First-principles data

formula & symmetry & theory & remark & formation energy from the elements [eV per atom] \\
\hline
Sc5In3N8 & P4mm & WC & - & -1.2 \\
tetragonal Au2CuIn & I4/mmm & LDA & doubtful: it includes the strain energy of another functional's geometry & -0.1 \\
hexagonal Zr3Ti3CoS2 & P-62m & r2SCAN & - & -0.9 \\
In4Sn4BiSb3 & P-43m & r2SCAN+D3(BJ) & doubtful: it includes the strain energy of another functional's geometry & 0.2 \\
orthorhombic Zn2GaPN4 & Pmn21 & r2SCAN+D3(BJ)-ATM & - & -0.6 \\
orthorhombic Ba2Mg5Ag5 & Pmmm & r2SCAN & - & -0.2 \\
ZrTiN & Pmmn & LDA & doubtful: it includes the strain energy of another functional's geometry & -1.6 \\
orthorhombic Ag2GeS2Te & Imm2 & SG4 & doubtful: it includes the strain energy of another functional's geometry & -0.1 \\
monoclinic Li4Ba2Cd4Si3Ge & Cm & r2SCAN & doubtful: it includes the strain energy of another functional's geometry & -0.4 \\
trigonal Ru4Ir5Co3 & P3m1 & SevenNet-l3i5 (machine-learned potential) & - & 0.0 \\
monoclinic Ta2NiRh3 & C2 & LDA & doubtful: it includes the strain energy of another functional's geometry & -0.4 \\
Fe3Co5 & P3m1 & HSE06 & doubtful: it includes the strain energy of another functional's geometry & 0.2 \\